Task: estimate the r2SCAN on r2SCAN+rVV10 geometries result for a surface Hf atom (bonded to 6 O, and to O of the adsorbate; 1.6 Å below the adsorbate-free surface's top heavy atom) beside reacted acetylacetone (enol) (split into C5H7O2 (on Hf) and H (on N)) on aminated (001)-oriented monoclinic HfO₂ with surface densities of 3.8 nm⁻² for bridging NH₂ and 3.8 nm⁻² for bridging OH (coverage 0.95 per nm²) (remark: the surface is metastable, as it has a lower form; other products may be lower).
Answer: atoms-in-molecules (AIM) charge on Hf in the ground state 2.64 e and final-state Bader charge of Hf, including the core-hole charge 2.78 e